- trigonal InGaAlAs3 (No. 156): HSE06 computed largest eigenvalue gap in the neighborhood of the Fermi level 0.799 eV, computed energy of the lowest unoccupied state relative to the highest occupied state 0.799 eV
- tetragonal Al3PAs2 (No. 119): HSE06@PBE computed largest eigenvalue gap in the neighborhood of the Fermi level 2.112 eV, computed energy of the lowest unoccupied state relative to the highest occupied state 2.112 eV
- HfZr3O8 (Amm2), neutral Hf-on-Zr antisite (site 1 of 2), 24-atom cell: HSE06@PBE computed largest eigenvalue gap in the neighborhood of the Fermi level 6.210 eV, computed energy of the lowest unoccupied state relative to the highest occupied state 6.210 eV
- rhombohedral Al2B3N5 (No. 160), Pb_Al (site 2 of 2), substitution level 1/8: HSE06+D3(BJ) computed largest eigenvalue gap in the neighborhood of the Fermi level 1.440 eV, computed energy of the lowest unoccupied state relative to the highest occupied state 1.157 eV, total spin moment ms of the cell 1 μB, highest spin moment of any atom 0.283 μB
- trigonal Si6GeC5 (No. 157), neutral Si_C (site 2 of 2), 36-atom host supercell: r²SCAN+D3(BJ) computed largest eigenvalue gap in the neighborhood of the Fermi level 1.563 eV, computed energy of the lowest unoccupied state relative to the highest occupied state 1.563 eV
- trigonal ScTlMo2O8 (No. 164): r²SCAN+rVV10 computed largest eigenvalue gap in the neighborhood of the Fermi level 3.813 eV, computed energy of the lowest unoccupied state relative to the highest occupied state 3.813 eV
- rhombohedral PbMgSe2 (No. 166), Sb_Mg, substitution level 1/7: PBEsol computed largest eigenvalue gap in the neighborhood of the Fermi level 0.426 eV, computed energy of the lowest unoccupied state relative to the highest occupied state 0.000 eV
- rhombohedral Sn2Si3C5 (No. 160): PBEsol computed largest eigenvalue gap in the neighborhood of the Fermi level 0.715 eV, computed energy of the lowest unoccupied state relative to the highest occupied state 0.715 eV
- anatase HfO2, neutral Hf_i, 30-atom host supercell: HSE06@PBE computed largest eigenvalue gap in the neighborhood of the Fermi level 4.489 eV, computed energy of the lowest unoccupied state relative to the highest occupied state 1.475 eV; vs measured: HfO2 (phase not stated): band gap 6.0 eV (gate oxide)
- HfSnSSe3 (P3m1), neutral Se vacancy (site 2 of 3), 24-atom cell: PBE+D3(BJ) computed largest eigenvalue gap in the neighborhood of the Fermi level 0.346 eV, computed energy of the lowest unoccupied state relative to the highest occupied state 0.346 eV
- SiO2 (C2): r²SCAN+D3(BJ) computed largest eigenvalue gap in the neighborhood of the Fermi level 6.459 eV, computed energy of the lowest unoccupied state relative to the highest occupied state 6.459 eV; vs measured: SiO2 (quartz, P3121): band gap 9.0 eV (approximate)
- SnBiSbSe4, 2D sheet: r²SCAN computed largest eigenvalue gap in the neighborhood of the Fermi level 0.743 eV, computed energy of the lowest unoccupied state relative to the highest occupied state 0.743 eV